First-principles data

| formula | space group | case | method | remark | result |
|---|---|---|---|---|---|
| P | Cmce, orthorhombic | orthorhombic black phosphorus, a < c < b setting, relaxed uniaxial [100] tension | r²SCAN+rVV10 | past the first instability in r2SCAN+rVV10 | shortest P-P distance (among the unstrained crystal's neighbours, at the highest stress) 2.2 Å; longest P-P distance (among the unstrained crystal's neighbours, at the highest stress) 2.43 Å |
| monoclinic HfO2 | P2_1/c, monoclinic | Ta-Sn pair (Ta_{Hf}–Sn_{Hf}), charge -1, atom: Sn with 7 O at 2.12 to 2.58 Å, part of the defect | r²SCAN ΔSCF | such values missed their lab check, which had only other elements | core-level Sn 3d binding-energy shift (relative to Sn on Hf's site at charge 0) -2.13 eV; initial-state part of the Sn 3d shift (relative to Sn on Hf's site at charge 0) -1.86 eV; final-state (screening) part of the Sn 3d shift (relative to Sn on Hf's site at charge 0) -0.27 eV |
| Si28B6P4O75 model of BPSG with three B and two P for every 14 Si | - | reaction Si-O + H2S → Si-SH + H-O of one molecule with one Si-O bond, attack at the Si of one SiO4 unit, 1.62 Å bond taken as typical, leaving O shared by 2 Si with a bridging angle of 143° | transition-state theory on r²SCAN+rVV10 | not checked against measurements; the glass is a bond-switching model; rough, as the saddle's unstable mode wasn't resolved; no tunnelling or back reaction | log10 of the prefactor in s⁻¹ (including the zero-point term, 25 °C) 11.6; log10 of the rate constant in s⁻¹ (once the molecule is beside the bond, 400 °C) -1.2; log10 of the rate per bond in s⁻¹ (in equilibrium with the gas at 1 bar, 400 °C) -12.1; log10 of the prefactor in s⁻¹ (including the zero-point term, 400 °C) 11.8; log10 of the rate constant in s⁻¹ (once the molecule is beside the bond, 900 °C) 4.4; log10 of the rate per bond in s⁻¹ (in equilibrium with the gas at 1 bar, 900 °C) -4.9 |
| amorphous InZnO_x (In/Zn = 5/1) | - | O atom (neighbours In at 2.08 Å (which has 4 O), In at 2.10 Å (5 O), In at 2.17 Å (6 O); 2.49 Å from the defect) at interstitial H (charge -1; as H on metal; nearest metals In at 1.8 Å, In at 1.9 Å, In at 2.1 Å, Zn at 3.1 Å and In at 3.4 Å) | r²SCAN ΔSCF | not checked against measurements; a learned potential made the glass; the structure isn't a minimum in HSE06; usually not the lowest form at this charge; without the cell's charged background, about 0.2 eV higher per unit of positive charge | core-level O 1s binding-energy shift (relative to its element's mean in the defect-free film) -0.62 eV |
| gas-phase dissociative ionization e⁻ + WCl5(OtBu) → WCl4(OtBu)⁺ + Cl + 2 e⁻ | - | - | B2GP-PLYP-D3(BJ)//ωB97X-D3(BJ) | not checked against measurements | thermochemical threshold energy at 0 K 10.09 eV |
| amorphous ZrSiO4 network | - | reaction Si-O + H2 → Si-H + H-O of one molecule with one Si-O bond, attack at the Si of one SiO4 unit, 1.64 Å bond taken as typical, leaving O shared by 2 Si with a bridging angle of 120° | PBE0-D3(BJ) on r²SCAN+rVV10 geometries | not checked against measurements; a learned potential made the glass; the search is unsure in glasses with a metal | energy of the molecule beside the bond before it reacts (relative to the free gas and the empty glass) 0.05 eV |
| cubic Sc2O3 | Ia-3 | Zr on Sc's site next to interstitial H, in its lowest form at each charge | DFT-r2SCAN | the pair may not be bound; not checked against measurements | lowest principal value of the elastic dipole (positive if it expands the crystal) (charge +2, Fermi level at the valence band top) 3.7 eV; middle principal value of the elastic dipole (positive if it expands the crystal) (charge +2, Fermi level at the valence band top) 6.1 eV; highest principal value of the elastic dipole (positive if it expands the crystal) (charge +2, Fermi level at the valence band top) 8.3 eV |
| wurtzite AlN | P6_3mc, hexagonal | Pt replacing Al, charge 0, spin 3/2, about C3v symmetry, nucleus: Pt with 4 N at 2.09 to 2.10 Å, part of the defect and with the most spin | r²SCAN on HSE06 geometries | - | net spin on the atom (in its Voronoi cell) 1.466 electrons |
| SiHCl3* → SiCl3* + H* on TaSi2(10-12), Si-terminated, 3.9 N(CH3)2 nm⁻² precoverage | - | in-plane cell area 1.53 nm² | rev-vdW-DF2 | this method missed its lab check on clean surfaces' barriers; the barrier may be too low, as DFT didn't follow the whole path | activation barrier from the adsorbed reactant 1.23 eV; energy of the transition state relative to the gas-phase reactant 0.88 eV |
| SiH(CH3)3(ads) → Si(CH3)3(ads) + H(ads) on acetylacetonate-covered Ru(0001) (2.5 ligands/nm²) | - | 1.59 nm² cell, acac: acetylacetonate | optB88-vdW//rev-vdW-DF2 | the same calculation in rev-vdW-DF2 missed its lab check on clean surfaces' barriers; the barrier may be far too high, as the top wasn't joined to the reactant; any barrier to entering the layer is left out; no saddle, as the path falls straight to the products | energy of the proposed path's top relative to the gas-phase reactant -0.36 eV |
| reaction Cu(dmap)2* → Cu(dmap)* + dmap* on Al-terminated θ-CuAl2(001) precovered with 21.9 Cu per nm² | - | 1.83 nm² cell, dmap: 1-dimethylamino-2-propoxide | harmonic transition-state theory on RPBE//rev-vdW-DF2 | the surface itself rearranges; a bond is so stretched that an adsorbate may be little more than its pieces; the layer has a lower arrangement that the search missed; the saddle has no imaginary mode on a rigid slab; the layer rearranges into a lower form than its reference; the layer is metastable; may be too fast, as any rise to the separated fragments isn't counted | log10 of the forward rate constant in s⁻¹ (200 °C) 9.7; log10 of the forward rate constant in s⁻¹ (300 °C) 10.1; log10 of the forward rate constant in s⁻¹ (400 °C) 10.4 |
| interstitial O near the interface of amorphous Al2O3 on β-Ga2O3(-201) | - | 4.2 Å into the β-Ga2O3 from interface 1, bonded to 2 O at charge +2, bonded to 3 Ga at charge -2 | HISS | one site in one model; not converged with the cell's size; the same calculation in HSE06 missed its lab check | effective correlation energy U (charge -1) -0.86 eV |
| SiC | P6_3mc, hexagonal | Si interstitial at the Si-core 90° basal Shockley partial dislocation, 4H polytype, Burgers vector 1/3⟨1-100⟩, line along ⟨11-20⟩, glide plane (0001), core structure: glide set, with the single-period reconstruction, one defect per 12.3 Å of line | DFT-r2SCAN | this method missed its lab check in Si; may include the metastable core's own relaxation | binding energy to the dislocation (positive if they attract, Fermi level 0.51 eV above the valence band) 3.64 eV; binding energy to the dislocation (positive if they attract, Fermi level 2.07 eV above the valence band) 5.83 eV |
| amorphous indium gallium zinc oxide with an atomic ratio of In:Ga:Zn = 1:2:1 | - | Ga atom (with a share of the trapped electrons; neighbours O at 1.84, 1.85 and 2.04 Å; nearest metal In at 2.71 Å; 2.52 Å from the defect) at interstitial H (charge -1; as a hydroxyl; nearest metals Ga at 2.4 Å, Ga at 2.5 Å, In at 3.1 Å, Ga at 3.3 Å and Ga at 3.3 Å) | HSE06 ΔSCF on r²SCAN geometries | not checked against measurements; a learned potential made the glass; metals trap two of the electrons, and in HSE06 such forms are almost never as stable as charge +1; includes a lasting rearrangement of the glass; without the cell's charged background, about 0.2 eV higher per unit of positive charge | core-level Ga 2p binding-energy shift (relative to its element's mean in the defect-free film) -0.51 eV |
| amorphous GaZnO_x (Ga/Zn = 2/1) | - | O atom (bonded to 2 Ga and 1 Zn; 3.53 Å from the defect) at interstitial H (charge -1; as H on metal; nearest metals Ga at 1.6 Å, Zn at 1.8 Å, Zn at 3.0 Å, Ga at 3.4 Å and Ga at 3.4 Å) | DFT-r2SCAN | not checked against measurements; a learned potential made the glass; usually not the lowest form at this charge; without the cell's charged background, about 0.2 eV higher per unit of positive charge; with the core hole its sign may differ | initial-state O 1s binding-energy shift (relative to its element's mean in the defect-free film) -0.04 eV; initial-state O 1s binding-energy shift (relative to the same atom without the defect) -0.03 eV |
| AlNb3 | Pm-3n, cubic | freestanding [110]-oriented nanowire, 0.58 nm in diameter,, 11 atoms per unit cell, composition Al3Nb8 | DFT-r2SCAN | partly reconstructed from the ideal cut; magnetic here, unlike the bulk, perhaps spuriously; functionals differ widely on its moments | largest atomic magnetic moment 0.51 μB; lowest atomic magnetic moment (negative if opposed to the largest) -0.12 μB; net sum of the atomic magnetic moments (per 11-atom cell) 0.62 μB |
| ordered Hf0.5Zr0.5O2 | Pc, monoclinic | Ta-La pair (Ta_{Hf}–La_{Hf}), polar orthorhombic phase, Hf and Zr in alternate (001) planes, charge -2, atom: O with 1 Ta at 2.06 Å, 2 Zr at 2.09 to 2.33 Å, 1 La at 2.29 Å and 2 O at 2.36 to 2.40 Å, 2.1 Å from the defect | r²SCAN ΔSCF | such values missed their lab check; the ground state's spin is unsure | core-level O 1s binding-energy shift (relative to the same site in the perfect crystal) -0.21 eV; core-level O 1s binding-energy shift (relative to the mean over O's sites in the perfect crystal) -0.43 eV; initial-state part of the O 1s shift (relative to the same site in the perfect crystal) -0.04 eV; final-state (screening) part of the O 1s shift (relative to the same site in the perfect crystal) -0.17 eV |
| WC | P-6m2, hexagonal | He_{i} migration, fast axis [001], p(He) = 1 bar, dilute-limit approximation, compound formation neglected | PBEsol + harmonic transition-state theory on rescaled r²SCAN geometries and vibrations | not checked against measurements | log10 of the permeability in atoms/(m s) (100 °C) -70.6; log10 of the permeability in atoms/(m s) (400 °C) -32.0; log10 of the permeability in atoms/(m s) (800 °C) -14.1 |
| amorphous GaZnO_x (Ga/Zn = 5/1) | - | O atom (bonded to 2 Ga and 1 Zn at 1.83 to 1.97 Å) (the higher in coupling of 2 such), defect-free, melt-quenched sample 7 | HSE06 on r²SCAN geometries | such values missed their lab check; a learned potential made the glass | quadrupole coupling C_Q of ¹⁷O 5.59 MHz |
| gas-phase dissociative ionization e⁻ + PMe2(SMe) → PMe2 + SMe⁺ (rearranged) + 2 e⁻ | - | - | PBE0-D3(BJ)//ωB97X-D3(BJ) | not checked against measurements | thermochemical threshold energy at 0 K 10.81 eV |
| zinc-blende GaAs | F-43m, cubic | B-As pair (B_{Ga}–As_{Ga}), q = 0 | DFT-r2SCAN | such values missed their lab check, which had only other elements; one k-point can split like atoms by about 0.3 eV | initial-state Ga 2p binding-energy shift from the perfect crystal (mean over 2 atoms 3.3 Å from the defect's centre) 0.05 eV; initial-state Ga 2p binding-energy shift from the perfect crystal (mean over 2 atoms 3.4 Å from the defect's centre) 0.17 eV; initial-state Ga 2p binding-energy shift from the perfect crystal (mean over 2 atoms 5.1 Å from the defect's centre) 0.04 eV; initial-state Ga 2p binding-energy shift from the perfect crystal (mean over 2 atoms 5.2 Å from the defect's centre) 0.03 eV; initial-state Ga 2p binding-energy shift from the perfect crystal (one atom 5.9 Å from the defect's centre) -0.12 eV; initial-state Ga 2p binding-energy shift from the perfect crystal (one atom 6.3 Å from the defect's centre) -0.18 eV |
| one Ga atom on free-standing monolayer h-BN with a 21.8° tilt boundary of pentagons and heptagons, with N-N bonds | - | where it lands from above | r²SCAN+rVV10 | this method missed its lab check | height above the sheet's mid-plane 1.84 Å |
| anatase-phase TiO2 in which 1 B and 1 Ta replace Ti atoms in a cell of 16 formula units | - | most stable configuration found, fully relaxed cell, P1 symmetry | DFT (LDA) | not checked against measurements | theoretical band gap 2.18 eV |
| (110) face of bare copper | - | ordered monolayer of the thiol C12H26S (R-SH → RS* + ½ H2, R = dodecyl), 1-molecule cell, 3.72 molecules/nm² | optB88-vdW on rev-vdW-DF2 geometries | not checked against measurements; without the metal adatoms that real thiolates bind; a thicker slab binds a little more weakly | reaction energy per molecule (from the uncoated surface and the gas, negative if favourable) -2.69 eV |